With PBEsol, we obtain for WReSe4 (space group P-6m2) a net spin moment of 0.0 μB/atom.

Calculations on K2Mn2Nb4O13 (space group C2/m) with r²SCAN yield a net spin moment of 0.0 μB/atom.

Calculations on AgCrTe2 (space group R3m, No. 160) (under biaxial strain of +3% in the (0001) plane, other dimensions fixed) with PBE yield a net spin moment of 0.8 μB/atom.

Calculations on FePt2Ni (space group P4/mmm, No. 123) (ε_biax = +1% in the (110) plane) with PBE yield a net spin moment of 1.2 μB/atom.